Calculated properties

1. oxygen vacancy near the a-Al₂O₃/β-Ga₂O₃(2̄01) interface, 3.4 Å into the amorphous Al2O3 from interface 2, at a site bonded to 3 Al: HISS (remark: one site in one model; shallow levels aren't counted; a nearby site is lower; a lower state of another sort isn't counted; a lower structure may be missing) stable charge with the Fermi level at the VBM of β-Ga2O3 2 e, stable charge with the Fermi level at the CBM of β-Ga2O3 0.00 e
2. S substituting for Ti at the (113) twin boundary in C54 TiSi₂, 2.79 solute atoms per nm², with a the shortest axis and c the longest: r2SCAN closest S-Ti approach 2.41 angstrom, closest S-Si approach 2.43 angstrom, q_Bader(S solute) -1.03 e, change in grain boundary normal expansion with respect to the clean boundary 0.05 angstrom